First-principles data

## gaseous OsF4, name: osmium tetrafluoride
G0W0@ωB97X-D3(BJ)//ωB97X-D3(BJ) results
remark: not checked against measurements; a ground state's spin is unsure
binding energy of occupied level 13 (counted from the highest, with levels of like energy grouped): 17.6 eV
binding energy of occupied level 14 (counted from the highest, with levels of like energy grouped): 17.9 eV
binding energy of occupied level 15 (counted from the highest, with levels of like energy grouped): 18.4 eV
binding energy of occupied level 16 (counted from the highest, with levels of like energy grouped): 18.5 eV
binding energy of occupied level 17 (counted from the highest, with levels of like energy grouped): 18.9 eV
binding energy of occupied level 18 (counted from the highest, with levels of like energy grouped): 36.6 eV

## gaseous PtF5, name: platinum pentafluoride
G0W0@ωB97X-D3(BJ)//ωB97X-D3(BJ) results
remark: not checked against measurements
binding energy of occupied level 13 (counted from the highest, with levels of like energy grouped): 19.4 eV
binding energy of occupied level 14 (counted from the highest, with levels of like energy grouped): 19.5 eV
binding energy of occupied level 15 (counted from the highest, with levels of like energy grouped): 19.8 eV
binding energy of occupied level 16 (counted from the highest, with levels of like energy grouped): 36.9 eV
binding energy of occupied level 17 (counted from the highest, with levels of like energy grouped): 37.8 eV

## gaseous SiMe3(OCH2CF3), name: trimethyl(2,2,2-trifluoroethoxy)silane
G0W0@ωB97X-D3(BJ)//ωB97X-D3(BJ) results
binding energy of occupied level 13 (counted from the highest, with levels of like energy grouped): 16.5 eV
binding energy of occupied level 14 (counted from the highest, with levels of like energy grouped): 16.8 eV
binding energy of occupied level 15 (counted from the highest, with levels of like energy grouped): 16.9 eV
binding energy of occupied level 16 (counted from the highest, with levels of like energy grouped): 17.7 eV
binding energy of occupied level 17 (counted from the highest, with levels of like energy grouped): 19.2 eV

## gaseous WClBr3, name: tribromochlorotungsten
G0W0@ωB97X-D3(BJ)//ωB97X-D3(BJ) results
remark: not checked against measurements
binding energy of occupied level 13 (counted from the highest, with levels of like energy grouped): 25.2 eV

## gaseous ZrF4(NHMe2), name: (dimethylamine)tetrafluorozirconium
G0W0@ωB97X-D3(BJ)//ωB97X-D3(BJ) results
remark: not checked against measurements
binding energy of occupied level 13 (counted from the highest, with levels of like energy grouped): 18.2 eV
binding energy of occupied level 14 (counted from the highest, with levels of like energy grouped): 22.3 eV
binding energy of occupied level 15 (counted from the highest, with levels of like energy grouped): 24.1 eV
binding energy of occupied level 16 (counted from the highest, with levels of like energy grouped): 29.8 eV
binding energy of occupied level 17 (counted from the highest, with levels of like energy grouped): 34.7 eV
binding energy of occupied level 18 (counted from the highest, with levels of like energy grouped): 35.7 eV

## gaseous Ni(dmamp), name: (1-dimethylamino-2-methyl-2-propoxo)nickel
G0W0@ωB97X-D3(BJ)//ωB97X-D3(BJ) results
remark: not checked against measurements
binding energy of occupied level 13 (counted from the highest, with levels of like energy grouped): 9.5 eV
binding energy of occupied level 14 (counted from the highest, with levels of like energy grouped): 10.6 eV
binding energy of occupied level 15 (counted from the highest, with levels of like energy grouped): 11.5 eV
binding energy of occupied level 16 (counted from the highest, with levels of like energy grouped): 11.6 eV
binding energy of occupied level 17 (counted from the highest, with levels of like energy grouped): 11.8 eV
binding energy of occupied level 18 (counted from the highest, with levels of like energy grouped): 11.8 eV